O4 Rb4 Ti1 (space group I-4) | r2SCAN, averaged at 300 K | avg. m_h*: 18.07 m_0
Ca5P8 (space group C2/m) | r2SCAN, averaged at 300 K | avg. m_h*: 0.76 m_0